clean Co(0001) surface, surface Co atom (bonded to 9 Co, and to N of the adsorbate; 0.2 Å above the adsorbate-free surface's top heavy atom; one of 2 alike) beside the adsorbed product of the step SiMe3* → SiMe2* + Me* (earlier: SiMe3(NMe2) dissociates at its bond to NMe2), coverage 1.19 per nm² by r²SCAN ΔSCF on r²SCAN+rVV10 geometries (remark: its lab check passed, but had no case like this; its calibration, in a metal, may not carry over; the product may have lower forms; about the mean of a spin-split line) → core-level Co 2p3/2 binding energy (from the Fermi level, calibrated to one measured line) 778.38 eV
bare CoSi2(111) slab whose topmost trilayer is Si–Co–Si, surface Co atom (bonded to 7 Si, and to Si of the adsorbate; 0.4 Å below the adsorbate-free surface's top heavy atom) beside reacted SiF4 (split into F3Si (on Co) and F (on Si)), coverage 0.91 per nm² by RPBE ΔSCF on r²SCAN+rVV10 geometries (remark: its lab check passed, but had no case like this; its calibration, in a metal, may not carry over; other products may be lower) → core-level Co 2p3/2 binding energy (from the Fermi level, calibrated to one measured line) 778.71 eV